First-principles data

Task: estimate the DFT (r2SCAN) result for a molybdenum interstitial defect (Mo<sub>i</sub>) in WN (tungsten mononitride) [Pm-3m] (remark: not checked against measurements).
Answer: heat of solution of Mo from bulk molybdenum 0.40 eV

Q: What does r2SCAN+rVV10 give for a top Ni atom (originally bonded to 5 O) carrying 2 Cl and 2 NMe3 (the surface has 2 H on its O atoms) on clean NiO(100) (cell area 1.38 nm²)?
A: The atomic charge of Ni from Bader analysis is 1.12 e, the Q<sub>Bader</sub>(ligands, total) is -1.11 e, the Δz(Ni), outward positive is 2.43 Å, the shortest surface bond of the Ni atom is 2.05 Å and the number of bonds still linking the Ni atom to the surface is 1.